Relaxed structures from a DFT study of Pt on Al's site in InAl3As4 (P-43m)

They can include metastable forms and reference structures, such as a clean host or a free molecule. Learned potentials proposed many of the starting structures, and made any amorphous part.

A periodic cell (Al17As24In6Pt, charge +2, net moment 1 μB), relaxed in DD-RSH-CAM:
48
Lattice="-5.7807 -5.7807 5.7807 -5.7807 5.7807 5.7807 -5.7807 0 -11.5614" pbc="T T T"
As -7.379 1.595 -7.345
In -5.722 0.076 -5.864
Al -8.609 -2.824 -5.812
In -11.62 -5.701 -5.702
In -11.574 -0.06 -5.726
Al -8.736 2.957 -5.747
As -7.23 -1.456 -4.331
As -10.082 1.498 -4.282
As -9.974 -4.178 -4.201
As -13.14 -1.589 -4.164
Al -8.617 0.034 -2.976
Pt -11.568 -2.915 -2.885
Al -2.891 -0.015 -2.892
Al -11.565 2.903 -2.891
Al -5.773 2.884 -2.893
Al -14.508 0.033 -2.805
As -9.984 -1.597 -1.616
As -7.218 -4.271 -1.519
As -4.265 -1.521 -1.513
As -13.047 1.502 -1.497
As -7.294 1.505 -1.523
As -10.038 4.276 -1.526
In -11.551 -0.062 -0.061
Al -8.608 -2.96 0.007
In -5.8 -0.025 -0.03
Al -8.665 2.885 -0.007
As -10.043 -4.265 1.503
As -13.056 -1.499 1.493
As -7.294 -1.512 1.499
As -1.524 -1.499 1.524
As -10.04 1.457 1.459
As -4.347 1.508 1.517
As -7.293 4.263 1.513
Al -2.955 -0.004 2.84
Al -11.522 2.89 2.84
Al -5.792 -2.897 2.891
Al -14.389 -0.006 2.942
Al -8.672 -0.019 2.889
Al -5.825 2.889 2.941
As -7.304 -4.263 4.279
As -10.049 -1.515 4.278
As -4.29 -1.502 4.289
As -7.306 1.456 4.322
As -4.337 4.324 4.331
Al -8.735 -2.956 5.777
In -11.542 -0.025 5.803
Al -8.679 2.884 5.791
As -10.053 1.503 7.303

A periodic cell (Al17As24In6Pt, charge -1), relaxed in DD-RSH-CAM:
48
Lattice="-5.7807 -5.7807 5.7807 -5.7807 5.7807 5.7807 -5.7807 0 -11.5614" pbc="T T T"
As -7.26 -1.444 -10.018
Al -8.632 0.114 -8.634
As -9.973 -1.483 -7.288
As -7.347 1.698 -7.214
As -10.092 4.276 -7.24
Al -8.543 -2.908 -5.862
In -5.812 0.099 -5.825
In -11.511 -5.68 -5.718
In -11.586 -0.134 -5.727
Al -8.78 2.875 -5.678
As -9.977 -4.081 -4.325
As -7.235 -1.502 -4.3
As -10.105 1.41 -4.207
Pt -11.556 -2.904 -2.881
Al -14.408 -0.126 -2.91
Al -2.882 -0.026 -2.878
Al -11.553 2.885 -2.88
Al -5.838 2.881 -2.915
Al -8.699 -0.126 -2.85
As -12.999 1.411 -1.554
As -7.252 -4.266 -1.467
As -4.258 -1.529 -1.479
As -7.33 1.475 -1.52
As -10.063 4.335 -1.523
As -9.981 -1.714 -1.432
In -11.515 -0.132 -0.036
In -5.796 -0.008 -0.002
Al -8.697 2.901 -0.023
Al -8.583 -2.915 0.117
As -10.051 -4.292 1.543
As -13.13 -1.48 1.528
As -10.063 1.479 1.479
As -4.296 1.513 1.49
As -7.287 4.255 1.502
As -7.223 -1.503 1.586
Al -5.709 -2.898 2.934
Al -8.664 0.017 2.902
Al -14.473 0.114 2.873
Al -11.541 2.881 2.889
Al -5.788 2.88 2.915
As -10.103 -1.508 4.217
As -7.274 -4.289 4.26
As -7.265 1.476 4.327
Al -8.744 -2.917 5.688
In -11.528 -0.009 5.8
Al -8.63 2.9 5.828
As -7.345 -1.711 7.232
As -9.998 1.473 7.324

A periodic cell (Al17As24In6Pt, charge -2, net moment 1 μB), relaxed in DD-RSH-CAM:
48
Lattice="-5.7807 -5.7807 5.7807 -5.7807 5.7807 5.7807 -5.7807 0 -11.5614" pbc="T T T"
As -7.272 -1.463 -10.03
Al -8.654 0.053 -8.608
As -10.019 -1.517 -7.265
As -7.324 1.595 -7.259
Al -8.611 -2.949 -5.803
In -5.844 0.048 -5.813
In -11.492 -5.732 -5.739
In -11.599 -0.088 -5.734
Al -8.725 2.831 -5.745
As -10.011 -4.186 -4.29
As -7.274 -1.519 -4.27
As -10.09 1.445 -4.227
Pt -11.561 -2.906 -2.887
Al -5.786 -2.895 -2.876
Al -2.889 -0.005 -2.883
Al -11.56 2.876 -2.884
Al -5.806 2.887 -2.927
Al -8.698 -0.074 -2.834
As -7.288 -4.274 -1.48
As -10.011 -1.619 -1.472
As -4.271 -1.511 -1.486
As -13.028 1.445 -1.54
As -7.3 1.511 -1.514
As -10.064 4.316 -1.519
In -11.514 -0.088 -0.039
In -5.797 0.005 0.008
Al -8.696 2.906 -0.014
Al -8.638 -2.867 0.057
As -10.054 -4.295 1.508
As -13.098 -1.515 1.495
As -10.074 1.508 1.499
As -4.272 1.506 1.495
As -7.286 4.272 1.5
As -7.251 -1.499 1.571
Al -14.464 0.053 2.84
Al -5.754 -2.894 2.939
Al -8.671 0.033 2.898
Al -5.773 2.886 2.892
As -10.087 -1.503 4.225
As -7.285 -4.293 4.288
As -7.266 1.509 4.297
As -4.282 4.26 4.283
Al -8.7 -2.868 5.74
In -11.541 0.005 5.782
Al -8.643 2.905 5.811
As -7.325 -1.614 7.263
As -10.04 1.509 7.308
Al -8.64 -0.073 8.627

A periodic cell (Al17As24In6Pt, charge -3), relaxed in DD-RSH-CAM:
48
Lattice="-5.7807 -5.7807 5.7807 -5.7807 5.7807 5.7807 -5.7807 0 -11.5614" pbc="T T T"
As -7.272 -1.485 -10.052
Al -8.659 -0.008 -8.59
As -7.272 1.52 -7.338
As -10.057 -1.553 -7.249
Al -8.67 -2.987 -5.751
In -5.87 0.001 -5.821
Al -8.654 2.789 -5.828
As -13.062 -1.544 -4.254
As -10.06 1.477 -4.266
As -10.043 -4.269 -4.248
As -7.302 -1.537 -4.25
Pt -11.554 -2.914 -2.918
Al -5.803 -2.896 -2.873
Al -2.885 0.012 -2.897
Al -11.554 2.862 -2.899
Al -8.689 -0.027 -2.832
As -10.048 -1.557 -1.552
As -7.313 -4.29 -1.508
As -4.272 -1.501 -1.503
As -13.043 1.477 -1.529
As -7.261 1.539 -1.517
As -10.055 4.293 -1.523
In -11.496 -0.057 -0.062
Al -8.687 -2.828 -0.022
In -17.238 -0.002 0.02
In -5.786 0.012 0.009
Al -8.684 2.904 -0.015
As -13.049 -1.553 1.448
As -10.047 -4.304 1.461
As -7.275 -1.502 1.541
As -10.075 1.528 1.509
As -4.238 1.49 1.494
As -7.276 4.283 1.489
Al -11.541 -2.892 2.834
Al -14.446 -0.014 2.795
Al -5.79 -2.893 2.933
Al -8.666 0.042 2.887
Al -5.748 2.885 2.859
As -10.055 -1.506 4.231
As -7.283 -4.304 4.306
As -7.256 1.532 4.259
Al -8.64 -2.831 5.791
In -5.822 -0.053 5.82
In -11.544 0.013 5.755
Al -8.646 2.905 5.786
As -10.07 1.537 7.285
Al -8.638 -0.023 8.599
As -10.023 -1.54 10.014

A periodic cell (Al17As24In6Pt, net moment 1 μB), relaxed in DD-RSH-CAM:
48
Lattice="-5.7807 -5.7807 5.7807 -5.7807 5.7807 5.7807 -5.7807 0 -11.5614" pbc="T T T"
As -7.276 -1.459 -10.016
As -10.024 -1.502 -7.272
As -7.414 1.65 -7.246
As -10.114 4.303 -7.222
In -5.773 0.109 -5.855
Al -8.546 -2.87 -5.847
In -11.55 -5.675 -5.692
In -11.581 -0.115 -5.704
Al -8.781 2.913 -5.689
As -9.912 -4.139 -4.294
As -7.21 -1.473 -4.32
As -13.109 -1.657 -4.212
As -10.099 1.446 -4.227
Pt -11.554 -3.025 -2.883
Al -14.452 -0.06 -2.854
Al -8.659 -0.064 -2.905
Al -2.881 -0.017 -2.879
Al -11.556 2.894 -2.881
Al -5.798 2.88 -2.893
As -7.222 -4.271 -1.486
As -10.001 -1.662 -1.541
As -4.257 -1.525 -1.49
As -13.009 1.448 -1.53
As -7.308 1.479 -1.518
As -10.051 4.317 -1.525
In -11.522 -0.112 -0.057
Al -8.61 -2.931 0.039
In -5.794 -0.018 -0.006
Al -8.677 2.897 -0.018
As -10.042 -4.277 1.525
As -13.082 -1.498 1.514
As -7.266 -1.515 1.535
As -10.046 1.463 1.464
As -4.323 1.508 1.51
As -7.285 4.257 1.514
Al -5.753 -2.899 2.915
Al -8.664 -0.003 2.902
Al -14.411 0.054 2.902
Al -2.913 0.055 2.905
Al -11.523 2.883 2.866
Al -5.805 2.88 2.938
As -7.287 -4.275 4.282
As -10.061 -1.52 4.266
As -7.28 1.46 4.341
Al -8.716 -2.928 5.768
In -11.529 -0.018 5.805
Al -8.648 2.896 5.823
As -10.022 1.483 7.321

A periodic cell (Al17As24In6Pt, charge +3), relaxed in DD-RSH-CAM:
48
Lattice="-5.7807 -5.7807 5.7807 -5.7807 5.7807 5.7807 -5.7807 0 -11.5614" pbc="T T T"
As -7.341 1.586 -7.34
Al -8.645 -2.795 -5.8
In -11.563 -0.01 -5.754
In -5.715 0.053 -5.816
Al -8.716 2.981 -5.74
As -7.266 -1.455 -4.3
As -10.079 1.519 -4.284
As -10.038 -4.178 -4.183
As -13.113 -1.577 -4.178
Al -8.633 0.06 -2.964
Pt -11.576 -2.879 -2.866
Al -2.898 -0.01 -2.884
Al -11.573 2.908 -2.881
Al -5.787 2.898 -2.868
Al -14.503 0.052 -2.797
As -10.02 -1.579 -1.584
As -7.242 -4.253 -1.507
As -15.877 -1.457 -1.458
As -4.273 -1.512 -1.507
As -13.07 1.526 -1.476
As -7.303 1.514 -1.499
As -10.055 4.27 -1.504
Al -8.623 -2.963 0.043
In -11.58 -0.011 -0.014
In -5.798 -0.022 -0.023
In -0.082 0.054 0.049
Al -8.669 2.891 0.014
As -10.062 -4.258 1.533
As -13.066 -1.479 1.52
As -7.301 -1.496 1.505
As -1.526 -1.505 1.525
As -10.04 1.476 1.485
As -4.339 1.53 1.524
As -7.3 4.272 1.522
Al -2.946 -0.004 2.822
Al -5.791 -2.888 2.883
Al -8.677 -0.01 2.898
Al -11.538 2.898 2.853
Al -5.825 2.902 2.944
Al -14.42 -0.004 2.98
As -7.301 -4.255 4.268
As -10.055 -1.497 4.287
As -4.3 -1.484 4.284
As -7.318 1.478 4.314
Al -8.734 -2.957 5.759
In -11.558 -0.021 5.814
Al -8.689 2.889 5.789
As -10.056 1.508 7.298

A periodic cell (Al17As24In6Pt, charge +1, net moment 2 μB), relaxed in DD-RSH-CAM:
48
Lattice="-5.7807 -5.7807 5.7807 -5.7807 5.7807 5.7807 -5.7807 0 -11.5614" pbc="T T T"
As -7.286 -1.482 -10.041
As -10.028 -1.477 -7.303
As -7.327 1.62 -7.266
Al -8.61 -2.845 -5.839
In -11.562 -0.053 -5.764
In -5.754 0.054 -5.814
Al -8.735 2.938 -5.72
As -10.025 -4.158 -4.289
As -7.257 -1.486 -4.306
As -10.083 1.474 -4.261
Pt -11.566 -2.89 -2.886
Al -14.451 -0.033 -2.86
Al -8.674 -0.032 -2.92
Al -2.891 -0.019 -2.891
Al -11.564 2.896 -2.891
Al -5.812 2.887 -2.893
As -7.253 -4.264 -1.495
As -10.021 -1.616 -1.494
As -4.266 -1.521 -1.501
As -13.044 1.478 -1.519
As -7.318 1.485 -1.52
As -10.058 4.294 -1.522
In -11.562 -0.051 -0.019
In -5.795 -0.015 -0.019
Al -8.68 2.89 -0.015
Al -8.617 -2.941 0.059
As -10.059 -4.274 1.53
As -13.098 -1.474 1.525
As -7.27 -1.506 1.525
As -10.051 1.481 1.48
As -4.313 1.516 1.496
As -7.293 4.262 1.501
Al -5.753 -2.893 2.891
Al -8.673 -0.006 2.89
Al -14.457 0.057 2.922
Al -2.888 0.056 2.858
Al -11.541 2.888 2.87
Al -5.806 2.886 2.911
As -7.286 -4.272 4.251
As -10.074 -1.509 4.253
As -7.295 1.477 4.303
As -4.308 4.292 4.304
Al -8.727 -2.941 5.723
In -5.806 -5.726 5.808
In -11.548 -0.014 5.793
Al -8.664 2.889 5.798
As -7.325 -1.616 7.279
As -10.029 1.483 7.301

A periodic cell (Al17As24In6Pt, charge +1), relaxed in DD-RSH-CAM:
48
Lattice="-5.7807 -5.7807 5.7807 -5.7807 5.7807 5.7807 -5.7807 0 -11.5614" pbc="T T T"
As -7.306 -1.481 -10.026
As -7.434 1.611 -7.354
As -10.061 -1.522 -7.256
In -5.743 0.121 -5.909
Al -8.572 -2.843 -5.8
Al -8.774 2.939 -5.757
In -11.598 -5.658 -5.659
In -11.579 -0.104 -5.69
As -7.195 -1.428 -4.347
As -10.086 1.483 -4.266
As -9.916 -4.169 -4.197
As -13.169 -1.594 -4.149
Al -8.61 0.017 -2.96
Pt -11.566 -2.941 -2.889
Al -2.891 0 -2.89
Al -11.565 2.901 -2.891
Al -5.775 2.885 -2.897
Al -14.518 0.02 -2.822
As -9.957 -1.605 -1.631
As -7.199 -4.289 -1.508
As -4.262 -1.523 -1.519
As -13.042 1.487 -1.512
As -7.304 1.516 -1.525
As -10.037 4.294 -1.538
In -11.545 -0.105 -0.098
Al -8.602 -2.947 -0.013
In -5.809 -0.024 -0.038
Al -8.685 2.893 -0.006
As -10.043 -4.258 1.487
As -13.063 -1.519 1.477
As -7.295 -1.509 1.497
As -10.059 1.443 1.45
As -4.363 1.491 1.509
As -7.298 4.262 1.519
Al -11.528 2.889 2.838
Al -5.792 -2.893 2.895
Al -14.368 0 2.919
Al -8.673 -0.012 2.89
Al -2.975 0.002 2.865
Al -5.821 2.888 2.942
As -7.303 -4.254 4.296
As -10.049 -1.515 4.279
As -7.287 1.442 4.331
As -4.37 4.349 4.345
Al -8.741 -2.942 5.798
In -11.53 -0.025 5.812
Al -8.659 2.892 5.79
As -10.044 1.519 7.306

A periodic cell (Al17As24In6Pt, charge -1, net moment 2 μB), relaxed in DD-RSH-CAM:
48
Lattice="-5.7807 -5.7807 5.7807 -5.7807 5.7807 5.7807 -5.7807 0 -11.5614" pbc="T T T"
As -7.296 -1.474 -10.035
As -7.384 1.551 -7.301
As -10.072 -1.528 -7.25
In -5.805 0.064 -5.854
Al -8.618 -2.906 -5.788
Al -8.726 2.874 -5.772
In -11.536 -5.715 -5.71
In -11.603 -0.068 -5.71
As -9.955 -4.234 -4.256
As -7.249 -1.484 -4.3
As -10.083 1.486 -4.256
As -13.12 -1.553 -4.199
Pt -11.565 -2.969 -2.899
Al -8.651 -0.006 -2.897
Al -2.892 0.008 -2.89
Al -11.564 2.893 -2.892
As -10.009 -1.564 -1.585
As -7.262 -4.278 -1.509
As -4.273 -1.506 -1.504
As -13.042 1.488 -1.523
As -7.28 1.528 -1.522
As -10.048 4.301 -1.527
In -11.52 -0.071 -0.076
Al -8.653 -2.875 -0.023
In -5.8 0 -0.006
Al -8.682 2.903 -0.013
As -10.039 -4.276 1.476
As -13.052 -1.528 1.469
As -7.29 -1.505 1.522
As -10.066 1.492 1.476
As -4.303 1.501 1.511
As -7.289 4.277 1.506
Al -11.547 -2.893 2.858
Al -5.801 -2.891 2.923
Al -14.405 -0.002 2.856
Al -8.674 0.018 2.89
Al -2.937 0.002 2.928
Al -11.553 2.892 2.872
Al -5.794 2.89 2.909
As -7.307 -4.274 4.307
As -10.055 -1.509 4.259
As -7.282 1.492 4.305
As -4.316 4.294 4.299
Al -8.693 -2.874 5.808
In -11.543 0 5.783
Al -8.663 2.903 5.798
As -10.069 1.529 7.303
Al -8.697 -0.001 8.679

A periodic cell (Al17As24In6Pt, net moment 1 μB), relaxed in DD-RSH-CAM:
48
Lattice="-5.7807 -5.7807 5.7807 -5.7807 5.7807 5.7807 -5.7807 0 -11.5614" pbc="T T T"
In -5.775 -0.004 -11.542
Al -8.668 -0.008 -8.666
As -10.05 -1.515 -7.27
As -7.287 1.499 -7.28
As -10.045 4.268 -7.275
Al -8.663 -2.894 -5.767
In -11.555 -0.018 -5.762
In -5.766 -0.006 -5.781
Al -8.664 2.885 -5.769
As -10.045 -4.275 -4.252
As -7.28 -1.51 -4.264
As -10.052 1.497 -4.269
As -13.06 4.267 -4.26
As -13.063 -1.523 -4.249
Pt -11.557 -2.905 -2.875
Al -14.444 -0.001 -2.87
Al -8.662 0.001 -2.89
Al -2.882 -0.011 -2.88
Al -11.555 2.876 -2.879
Al -5.77 2.883 -2.887
As -7.272 -4.284 -1.492
As -10.039 -1.525 -1.511
As -4.265 -1.52 -1.496
As -13.06 1.499 -1.49
As -7.275 1.502 -1.499
As -10.044 4.264 -1.501
Al -8.661 -2.906 0.01
In -11.549 -0.017 -0.003
In -5.777 -0.015 0.006
Al -8.663 2.881 0.008
As -10.045 -4.286 1.515
As -13.056 -1.511 1.511
As -7.282 -1.518 1.52
As -10.046 1.495 1.515
As -4.273 1.497 1.514
As -7.277 4.263 1.516
Al -5.776 -2.899 2.907
Al -14.439 -0.006 2.906
Al -8.662 -0.007 2.901
Al -11.555 2.88 2.897
Al -5.773 2.882 2.905
As -7.282 -4.285 4.287
As -10.041 -1.521 4.279
As -7.28 1.497 4.288
Al -8.663 -2.905 5.794
In -11.545 -0.016 5.79
Al -8.662 2.881 5.796
As -10.051 1.5 7.301
